DFT results

When a CsAgBr2(0 0 1) slab (space group Cmcm, No. 63) is calculated with r²SCAN, the E_surf is 0.15 J m-2.
When a Hf9Ta10O16H13(1 0 3) slab (space group I-4m2, No. 119) is calculated with r2SCAN+rVV10, the E_surf is 2.23 J m-2.
We ran r²SCAN on the (01-15) surface of CoB (space group R-3m) (no spin) and found that its E_surf is 2.25 J m-2.
We ran r²SCAN on the (10-12) surface of HfNbMn3Ge (space group P63mc) and found that its E_surf is 2.22 J m-2.
We ran r²SCAN on a BaCdO2(1 1 0) slab (space group I-42d, No. 122) and found that its E_surf is 0.69 J m-2.
When a BiPO4(10-10) slab (space group P31m, No. 157) is calculated with r²SCAN, the E_surf is 0.12 J m-2.
We ran r2SCAN+rVV10 on a CdIn2SnBi4(2 1 3) slab (space group I-42m, No. 121) and found that its E_surf is 0.52 J m-2.
We ran r²SCAN on the (1-10) surface of K14AgBiO4(PO4)4 (space group P1) (remark: perhaps lowered by a distortion) and found that its E_surf is 0.41 J m-2.